DFT results

* Nb$_2$Be$_{17}$ [R$\bar{3}$m], r²SCAN geometry: r2SCAN with spin–orbit coupling Sharvin conductance per unit area through the (0001) plane 0.515 ×10¹⁵ S/m², Sharvin conductance per unit area through the (10$\bar{1}$0) plane 0.482 ×10¹⁵ S/m², Sharvin conductance per unit area through the (11$\bar{2}$0) plane 0.479 ×10¹⁵ S/m², Sharvin conductance per unit area through the (10$\bar{1}$1) plane 0.498 ×10¹⁵ S/m²
* Hf2Ni3Si4 [Cmce], r2SCAN structure, axes a < c < b: GGA-PBEsol Sharvin conductance per unit area through the (111) plane 0.417 ×10¹⁵ S/m²
* LaPt [Cmcm]: RPBE (remark: not checked against measurements) Sharvin conductance per unit area through the (111) plane 0.686 ×10¹⁵ S/m², ballistic conductance per area, mean over all planes 0.633 ×10¹⁵ S/m²
* Li$_2$PtH$_2$ [Immm], r2SCAN-relaxed structure, a < b < c: r²SCAN Sharvin conductance per unit area through the (111) plane 0.360 ×10¹⁵ S/m²
* YCoAl$_2$ [Cmcm], relaxed using the r2SCAN functional, a the shortest axis and b the longest: r2SCAN with spin–orbit coupling Sharvin conductance per unit area through the (111) plane 0.605 ×10¹⁵ S/m²
* Hf5Rh2In4 [Pbam], r2SCAN structure, axes c < a < b: r²SCAN Sharvin conductance per unit area through the (001) plane 0.363 ×10¹⁵ S/m², Sharvin conductance per unit area through the (100) plane 0.124 ×10¹⁵ S/m², Sharvin conductance per unit area through the (010) plane 0.0769 ×10¹⁵ S/m², Sharvin conductance per unit area through the (110) plane 0.118 ×10¹⁵ S/m², Sharvin conductance per unit area through the (101) plane 0.337 ×10¹⁵ S/m², Sharvin conductance per unit area through the (011) plane 0.357 ×10¹⁵ S/m²
* LiLaGe2 [Pnma], r2SCAN structure, axes b < a < c: LAK Sharvin conductance per unit area through the (111) plane 0.187 ×10¹⁵ S/m²
* CsAgCl$_3$ [I4/mmm], r²SCAN geometry: GGA-PBEsol (remark: without dispersion, so weakly bound layers or chains may lie too far apart) Sharvin conductance per unit area through the (001) plane 0.0597 ×10¹⁵ S/m², Sharvin conductance per unit area through the (100) plane 0.126 ×10¹⁵ S/m², Sharvin conductance per unit area through the (110) plane 0.121 ×10¹⁵ S/m², Sharvin conductance per unit area through the (101) plane 0.117 ×10¹⁵ S/m², Sharvin conductance per unit area through the (111) plane 0.120 ×10¹⁵ S/m²
* fluorite-type AuGa$_2$, r²SCAN geometry: r²SCAN Sharvin conductance per unit area through the (001) plane 0.695 ×10¹⁵ S/m², Sharvin conductance per unit area through the (110) plane 0.707 ×10¹⁵ S/m², Sharvin conductance per unit area through the (111) plane 0.733 ×10¹⁵ S/m²
* LaPt5 [P6/mmm], r2SCAN structure: r2SCAN with spin–orbit coupling Sharvin conductance per unit area through the (0001) plane 0.750 ×10¹⁵ S/m², Sharvin conductance per unit area through the (10$\bar{1}$0) plane 0.444 ×10¹⁵ S/m², Sharvin conductance per unit area through the (11$\bar{2}$0) plane 0.446 ×10¹⁵ S/m², Sharvin conductance per unit area through the (10$\bar{1}$1) plane 0.659 ×10¹⁵ S/m²
* ZrTi2Ni9 [R-3m], r2SCAN structure: GGA-PBEsol Sharvin conductance per unit area through the (0001) plane 0.221 ×10¹⁵ S/m², Sharvin conductance per unit area through the (10$\bar{1}$0) plane 0.140 ×10¹⁵ S/m², Sharvin conductance per unit area through the (11$\bar{2}$0) plane 0.136 ×10¹⁵ S/m², Sharvin conductance per unit area through the (10$\bar{1}$1) plane 0.147 ×10¹⁵ S/m²
* YCuIn [P$\bar{6}$2m], r²SCAN geometry: GGA-PBEsol Sharvin conductance per unit area through the (0001) plane 0.567 ×10¹⁵ S/m², Sharvin conductance per unit area through the (10$\bar{1}$0) plane 0.244 ×10¹⁵ S/m², Sharvin conductance per unit area through the (11$\bar{2}$0) plane 0.242 ×10¹⁵ S/m², Sharvin conductance per unit area through the (10$\bar{1}$1) plane 0.517 ×10¹⁵ S/m²
* LiGa [Fd-3m], r2SCAN structure: LAK Sharvin conductance per unit area through the (001) plane 0.117 ×10¹⁵ S/m², Sharvin conductance per unit area through the (110) plane 0.116 ×10¹⁵ S/m², Sharvin conductance per unit area through the (111) plane 0.115 ×10¹⁵ S/m²
* D023 Al$_3$Zr, D0_23 structure: r2SCAN with spin–orbit coupling (remark: not checked against measurements) Sharvin conductance per unit area through the (001) plane 0.291 ×10¹⁵ S/m², Sharvin conductance per unit area through the (100) plane 0.432 ×10¹⁵ S/m², Sharvin conductance per unit area through the (110) plane 0.429 ×10¹⁵ S/m², Sharvin conductance per unit area through the (101) plane 0.429 ×10¹⁵ S/m², Sharvin conductance per unit area through the (111) plane 0.426 ×10¹⁵ S/m², ballistic conductance per area, mean over all planes 0.389 ×10¹⁵ S/m²
* Sc$_3$Cu$_4$Ge$_4$ [Immm], r2SCAN-relaxed structure, a < b < c: LAK Sharvin conductance per unit area through the (111) plane 0.289 ×10¹⁵ S/m²
* Ca$_4$Ni$_4$Ge$_3$ [Cmcm], r2SCAN-relaxed structure, a < b < c: HSE Sharvin conductance per unit area through the (001) plane 0.258 ×10¹⁵ S/m², Sharvin conductance per unit area through the (100) plane 0.518 ×10¹⁵ S/m², Sharvin conductance per unit area through the (010) plane 0.0938 ×10¹⁵ S/m², Sharvin conductance per unit area through the (110) plane 0.485 ×10¹⁵ S/m², Sharvin conductance per unit area through the (101) plane 0.516 ×10¹⁵ S/m², Sharvin conductance per unit area through the (011) plane 0.157 ×10¹⁵ S/m²
* LaPt2B2C [I4/mmm], r2SCAN structure: r²SCAN Sharvin conductance per unit area through the (001) plane 0.623 ×10¹⁵ S/m², Sharvin conductance per unit area through the (100) plane 0.528 ×10¹⁵ S/m², Sharvin conductance per unit area through the (110) plane 0.549 ×10¹⁵ S/m², Sharvin conductance per unit area through the (101) plane 0.549 ×10¹⁵ S/m², Sharvin conductance per unit area through the (111) plane 0.564 ×10¹⁵ S/m²
* MoPt$_2$ [Immm]: TASK (remark: not checked against measurements; the lattice has imaginary phonons at 295 K in one or more functionals) Sharvin conductance per unit area through the (001) plane 0.616 ×10¹⁵ S/m², Sharvin conductance per unit area through the (100) plane 1.22 ×10¹⁵ S/m², Sharvin conductance per unit area through the (010) plane 0.772 ×10¹⁵ S/m², Sharvin conductance per unit area through the (110) plane 1.09 ×10¹⁵ S/m², Sharvin conductance per unit area through the (101) plane 1.18 ×10¹⁵ S/m², Sharvin conductance per unit area through the (011) plane 0.743 ×10¹⁵ S/m²
* BaRh$_3$Pb$_6$ [Cmcm], structure optimized with r2SCAN, axes chosen so that b > a > c: GGA-PBEsol Sharvin conductance per unit area through the (001) plane 0.425 ×10¹⁵ S/m², Sharvin conductance per unit area through the (100) plane 0.259 ×10¹⁵ S/m², Sharvin conductance per unit area through the (010) plane 0.0987 ×10¹⁵ S/m², Sharvin conductance per unit area through the (110) plane 0.251 ×10¹⁵ S/m², Sharvin conductance per unit area through the (101) plane 0.395 ×10¹⁵ S/m², Sharvin conductance per unit area through the (011) plane 0.420 ×10¹⁵ S/m²
* KGa [Pnma], structure optimized with r2SCAN, axes chosen so that a > c > b: r²SCAN Sharvin conductance per unit area through the (001) plane 0.0447 ×10¹⁵ S/m², Sharvin conductance per unit area through the (100) plane 0.0390 ×10¹⁵ S/m², Sharvin conductance per unit area through the (010) plane 0.273 ×10¹⁵ S/m², Sharvin conductance per unit area through the (110) plane 0.250 ×10¹⁵ S/m², Sharvin conductance per unit area through the (101) plane 0.0456 ×10¹⁵ S/m², Sharvin conductance per unit area through the (011) plane 0.225 ×10¹⁵ S/m²
* Na$_2$Tl [C222$_1$], relaxed using the r2SCAN functional, a the shortest axis and b the longest: HSE (remark: its Fermi surface is small, so slight doping could change this greatly) Sharvin conductance per unit area through the (111) plane 0.0441 ×10¹⁵ S/m²
* Au$_3$In [Pmmn], with b the longer of the a and b axes: r²SCAN (remark: not checked against measurements) Sharvin conductance per unit area through the (111) plane 0.803 ×10¹⁵ S/m², ballistic conductance per area, mean over all planes 0.797 ×10¹⁵ S/m²
* LaIr5 [P6/mmm], r2SCAN structure: HSE Sharvin conductance per unit area through the (0001) plane 1.10 ×10¹⁵ S/m², Sharvin conductance per unit area through the (10$\bar{1}$0) plane 0.818 ×10¹⁵ S/m², Sharvin conductance per unit area through the (11$\bar{2}$0) plane 0.847 ×10¹⁵ S/m², Sharvin conductance per unit area through the (10$\bar{1}$1) plane 1.05 ×10¹⁵ S/m²
* HfNiP [Pnma], r2SCAN structure, axes b < a < c: r²SCAN Sharvin conductance per unit area through the (111) plane 0.340 ×10¹⁵ S/m²
* HfOsSi [Ima2], structure optimized with r2SCAN, axes chosen so that b > a > c: r2SCAN with spin–orbit coupling Sharvin conductance per unit area through the (001) plane 0.145 ×10¹⁵ S/m², Sharvin conductance per unit area through the (100) plane 0.325 ×10¹⁵ S/m², Sharvin conductance per unit area through the (010) plane 0.120 ×10¹⁵ S/m², Sharvin conductance per unit area through the (110) plane 0.294 ×10¹⁵ S/m², Sharvin conductance per unit area through the (101) plane 0.253 ×10¹⁵ S/m², Sharvin conductance per unit area through the (011) plane 0.146 ×10¹⁵ S/m²
* beta-MoB [Cmcm]: RPBE (remark: not checked against measurements) Sharvin conductance per unit area through the (111) plane 1.04 ×10¹⁵ S/m², ballistic conductance per area, mean over all planes 1.03 ×10¹⁵ S/m²
* YCd$_3$ [Cmcm], structure optimized with r2SCAN, axes chosen so that b > a > c: GGA-PBEsol Sharvin conductance per unit area through the (111) plane 0.522 ×10¹⁵ S/m²
* AuCu3-type YTl$_3$, r²SCAN geometry: r2SCAN with spin–orbit coupling Sharvin conductance per unit area through the (001) plane 0.572 ×10¹⁵ S/m², Sharvin conductance per unit area through the (110) plane 0.571 ×10¹⁵ S/m², Sharvin conductance per unit area through the (111) plane 0.559 ×10¹⁵ S/m²
* L21 Pd$_2$ScAl, r²SCAN geometry: HSE (remark: the lattice has imaginary phonons at 295 K in one or more functionals) Sharvin conductance per unit area through the (001) plane 0.699 ×10¹⁵ S/m², Sharvin conductance per unit area through the (110) plane 0.793 ×10¹⁵ S/m², Sharvin conductance per unit area through the (111) plane 0.858 ×10¹⁵ S/m²
* La$_4$RuCd [F$\bar{4}$3m], r²SCAN geometry: r2SCAN with spin–orbit coupling Sharvin conductance per unit area through the (001) plane 0.182 ×10¹⁵ S/m², Sharvin conductance per unit area through the (110) plane 0.181 ×10¹⁵ S/m², Sharvin conductance per unit area through the (111) plane 0.181 ×10¹⁵ S/m²
* BaPt$_5$ [P6/mmm], r²SCAN geometry: HSE Sharvin conductance per unit area through the (0001) plane 0.619 ×10¹⁵ S/m², Sharvin conductance per unit area through the (10$\bar{1}$0) plane 0.425 ×10¹⁵ S/m², Sharvin conductance per unit area through the (11$\bar{2}$0) plane 0.434 ×10¹⁵ S/m², Sharvin conductance per unit area through the (10$\bar{1}$1) plane 0.592 ×10¹⁵ S/m²
* FeB-type TiSi: RPBE (remark: not checked against measurements) Sharvin conductance per unit area through the (111) plane 0.243 ×10¹⁵ S/m², ballistic conductance per area, mean over all planes 0.240 ×10¹⁵ S/m²